{"formula": "BaCo2Si2O7", "sg": "C2/c", "case": "at 600 K", "xc": "r²SCAN+U", "frequency below which heat is carried in 100 nm grains (50%) [cm-1]": 42, "frequency below which heat is carried in 100 nm grains (90%) [cm-1]": 216}
{"formula": "chalcopyrite SnMgAs2", "case": "600 K", "xc": "r²SCAN+rVV10", "frequency below which heat is carried in 100 nm grains (50%) [cm-1]": 46, "frequency below which heat is carried in 100 nm grains (90%) [cm-1]": 111}
{"formula": "Ga4GeSb2Te", "sg": "I-42m", "case": "300 K", "xc": "r²SCAN+rVV10", "frequency below which heat is carried in 100 nm grains (50%) [cm-1]": 61, "frequency below which heat is carried in 100 nm grains (90%) [cm-1]": 102}
{"formula": "WNbCa2O6", "sg": "P2_1/c", "case": "600 K", "xc": "r²SCAN+U", "frequency below which heat is carried in 100 nm grains (50%) [cm-1]": 79, "frequency below which heat is carried in 100 nm grains (90%) [cm-1]": 277}
{"formula": "TeO2", "sg": "C2/c", "case": "at 600 K", "xc": "r²SCAN+rVV10", "frequency below which heat is carried in 100 nm grains (50%) [cm-1]": 64, "frequency below which heat is carried in 100 nm grains (90%) [cm-1]": 388}
{"formula": "Pt2BaS3", "sg": "P4_12_12", "case": "600 K", "xc": "r²SCAN", "frequency below which heat is carried in 100 nm grains (50%) [cm-1]": 51, "frequency below which heat is carried in 100 nm grains (90%) [cm-1]": 375}
{"formula": "YbB2O4", "sg": "Pbcn", "case": "300 K", "xc": "r²SCAN", "frequency below which heat is carried in 100 nm grains (50%) [cm-1]": 396, "frequency below which heat is carried in 100 nm grains (90%) [cm-1]": 832}
{"formula": "α-ZrBa2F8", "case": "300 K", "xc": "r²SCAN", "frequency below which heat is carried in 100 nm grains (50%) [cm-1]": 46, "frequency below which heat is carried in 100 nm grains (90%) [cm-1]": 277}
{"formula": "AuAgY2O4", "sg": "P-6m2", "case": "300 K", "xc": "r²SCAN", "frequency below which heat is carried in 100 nm grains (50%) [cm-1]": 84, "frequency below which heat is carried in 100 nm grains (90%) [cm-1]": 224}
{"formula": "Ba3In2As4", "sg": "C2/c", "case": "at 300 K", "xc": "r²SCAN+rVV10", "frequency below which heat is carried in 100 nm grains (50%) [cm-1]": 33, "frequency below which heat is carried in 100 nm grains (90%) [cm-1]": 93}
{"formula": "SnHfBa2O6", "sg": "Fm-3m", "case": "300 K", "xc": "r²SCAN", "frequency below which heat is carried in 100 nm grains (50%) [cm-1]": 136, "frequency below which heat is carried in 100 nm grains (90%) [cm-1]": 306}
{"formula": "NiSeS", "sg": "P2_13", "case": "600 K", "xc": "r²SCAN", "frequency below which heat is carried in 100 nm grains (50%) [cm-1]": 80, "frequency below which heat is carried in 100 nm grains (90%) [cm-1]": 142}
{"formula": "aluminum monotelluride", "sg": "P6_3/mmc", "case": "300 K", "xc": "r²SCAN+rVV10", "frequency below which heat is carried in 100 nm grains (50%) [cm-1]": 66, "frequency below which heat is carried in 100 nm grains (90%) [cm-1]": 93}
{"formula": "Zn2SrN2", "sg": "P-3m1", "case": "300 K", "xc": "r²SCAN", "frequency below which heat is carried in 100 nm grains (50%) [cm-1]": 111, "frequency below which heat is carried in 100 nm grains (90%) [cm-1]": 185}
{"formula": "NiCuF4", "sg": "P2_1/c", "case": "600 K", "xc": "r²SCAN+U", "frequency below which heat is carried in 100 nm grains (50%) [cm-1]": 87, "frequency below which heat is carried in 100 nm grains (90%) [cm-1]": 219}
{"formula": "Ba2Ge2Se5", "sg": "Pnma", "case": "300 K", "xc": "r²SCAN+rVV10", "frequency below which heat is carried in 100 nm grains (50%) [cm-1]": 30, "frequency below which heat is carried in 100 nm grains (90%) [cm-1]": 73}
{"formula": "strontium metatantalate", "sg": "P4/mmm", "case": "600 K", "xc": "r²SCAN", "frequency below which heat is carried in 100 nm grains (50%) [cm-1]": 132, "frequency below which heat is carried in 100 nm grains (90%) [cm-1]": 349}
{"formula": "AgGeF6", "sg": "P-1", "case": "300 K", "xc": "r²SCAN", "frequency below which heat is carried in 100 nm grains (50%) [cm-1]": 53, "frequency below which heat is carried in 100 nm grains (90%) [cm-1]": 271}
{"formula": "VPdSrO5", "sg": "P-1", "case": "600 K", "xc": "r²SCAN", "frequency below which heat is carried in 100 nm grains (50%) [cm-1]": 66, "frequency below which heat is carried in 100 nm grains (90%) [cm-1]": 467}
{"formula": "HgBa2S3", "sg": "Pnma", "case": "300 K", "xc": "r²SCAN+rVV10", "frequency below which heat is carried in 100 nm grains (50%) [cm-1]": 36, "frequency below which heat is carried in 100 nm grains (90%) [cm-1]": 100}
{"formula": "Eu2RbF8", "sg": "C2/m", "case": "300 K", "xc": "r²SCAN", "frequency below which heat is carried in 100 nm grains (50%) [cm-1]": 58, "frequency below which heat is carried in 100 nm grains (90%) [cm-1]": 194}
{"formula": "SrCaSi", "sg": "Pnma", "case": "at 600 K", "xc": "r²SCAN", "frequency below which heat is carried in 100 nm grains (50%) [cm-1]": 54, "frequency below which heat is carried in 100 nm grains (90%) [cm-1]": 176}
{"formula": "RhAsSe", "sg": "P2_13", "case": "300 K", "xc": "r²SCAN", "frequency below which heat is carried in 100 nm grains (50%) [cm-1]": 112, "frequency below which heat is carried in 100 nm grains (90%) [cm-1]": 187}
{"formula": "ZrY2O5", "sg": "Pnma", "case": "600 K", "xc": "r²SCAN", "frequency below which heat is carried in 100 nm grains (50%) [cm-1]": 93, "frequency below which heat is carried in 100 nm grains (90%) [cm-1]": 245}